{"compound": "tantalum trialuminide", "space_group": "I4/mmm", "system": "D022 structure, uniaxial tension along [001] at a constant hydrostatic tension of 2 GPa, all other stress components relaxed, stress and strain measured from the hydrostatic state", "method": "r²SCAN", "enthalpy per atom at 1% tensile strain relative to zero strain [meV atom⁻¹]": 1.3, "enthalpy per atom at 2.5% tensile strain relative to zero strain [meV atom⁻¹]": 8.1, "enthalpy per atom at 5% tensile strain relative to zero strain [meV atom⁻¹]": 31.2, "enthalpy per atom at 7.5% tensile strain relative to zero strain [meV atom⁻¹]": 67.4, "enthalpy per atom at 10% tensile strain relative to zero strain [meV atom⁻¹]": 114.6, "enthalpy per atom at 12.5% tensile strain relative to zero strain [meV atom⁻¹]": 170.9}